* gas-phase reaction Rh(MeCp)(chd) + NH3 → Rh(NH2)(chd) + MeCpH, chd: 1,3-cyclohexadiene: transition-state theory on ωB97M(2)//PBE0-D3(BJ) (remark: not checked against measurements; the saddle lies below the separated products; the barrier from the reactants' complex may be much higher) decadic logarithm of the rate per molecule (s⁻¹) at T = 200 °C with 100 Pa of the co-reactant -17.4, decadic logarithm of the rate per molecule (s⁻¹) at T = 300 °C with 100 Pa of the co-reactant -14.0, decadic logarithm of the rate per molecule (s⁻¹) at T = 400 °C with 100 Pa of the co-reactant -11.5